First-principles data

orthorhombic AgLiNa2Se2 [#72]; DFT-r2SCAN; formation energy per atom: -1.1 eV/atom
monoclinic Cs2H6TeO6Cl2 [#14]; DFT-r2SCAN; rigidity modulus: 9.0 GPa; elastic modulus (E): 23.3 GPa; lateral contraction ratio ν: 0.29; crystallographic density Dx: 3.55 g/cm3; bulk modulus under hydrostatic loading: 18.9 GPa; AU: 0.57
tetragonal CoLaC2 [#76]; DFT-r2SCAN; rigidity modulus: 75.4 GPa; elastic modulus (E): 195 GPa; lateral contraction ratio ν: 0.29; crystallographic density Dx: 6.83 g/cm3; bulk modulus under hydrostatic loading: 157 GPa; AU: 0.35
monoclinic TiMnNaS4 [#10]; DFT-r2SCAN; plasma energy ħω_p: 1.27 eV; root-mean-square Fermi velocity: 2.80 ×10⁵ m/s; product of resistivity and mean free path: 92.3 ×10⁻¹⁶ Ω m²; lowest plasma frequency ωp: 0.30 eV; ωp,max: 1.82 eV; resistivity–mean free path product along the best axis: 47.9 ×10⁻¹⁶ Ω m²
orthorhombic CuPt2Nb [#59]; DFT-r2SCAN; absolute value of eQV_zz/h at the copper nucleus: 11.6 MHz; highest zero-field quadrupole resonance frequency of the Cu nuclei: 6.05 MHz
Y3Ag2Zn [P4/mmm]; DFT-r2SCAN; 4d-projected electron count per Y site in the occupied bands: 2.3; band center ε_4d − EF of occupied Y states: -1.85 eV; 4d-projected electron count per Ag site in the occupied bands: 9.7; band center ε_4d − EF of occupied Ag states: -5.27 eV; 3d-projected electron count per Zn site in the occupied bands: 9.9; band center ε_3d − EF of occupied Zn states: -7.20 eV
rhombohedral Pu3Na3SbSe8 [#166]; r2SCAN+rVV10; magnetization M: 0.9 μ_B/atom
monoclinic TcInLi4O6 [#5]; DFT-r2SCAN; magnetization M: 0.2 μ_B/atom
rhombohedral SrGe2As2 [#166]; r2SCAN+rVV10; band center ε_4p − EF of occupied As states: -3.40 eV
monoclinic Sc6As2Te3S [#12]; DFT-r2SCAN; volume-specific absorption cross-section σ_abs/V of a small sphere in H₂O (400–700 nm): 14 μm²/μm³; volume-specific absorption cross-section σ_abs/V of a small sphere in H₂O (700–1350 nm): 11 μm²/μm³
orthorhombic Rh5Sc2Sb [#55]; DFT-r2SCAN; Fermi-level density of states: 0.53 per eV per atom
Sr2Sc2O5 [C2/m]; DFT-HSE06; calculated minimum direct energy gap: 5.29 eV; calculated fundamental gap including spin–orbit effects: 5.26 eV